Compound, Theory, Remark, Result
(100) face of molybdenum with one sulfur atom incorporated substitutionally in its first atomic layer, RPBE on rescaled rev-vdW-DF2 geometries, "the same calculation in rev-vdW-DF2 missed its lab check on pure metals; run without spin, though it may be magnetic; metastable, as the impurity lies lower away from the site", formation energy of substitutional S on the Mo site relative to H2S(g) − H2(g) and Mo(s) -1.53 eV; ΔE_seg (this site minus the equivalent site at 4.6 Å depth) -3.72 eV
F occupying the oxygen site in amorphous 1:4:1 In-Ga-Zn oxide, HSE06 (relaxed in HSE06), a learned potential made the glass; not checked against measurements, "site-to-site spread (1σ) in the reaction energy of filling V_O from ½F2 (empty q = 0, filled q = +1, EF at the CBM) 0.48 eV; site-to-site spread (1σ) in the reaction energy of filling V_O from ½F2 (empty q = +2, filled q = +1, EF at the CBM) 0.54 eV"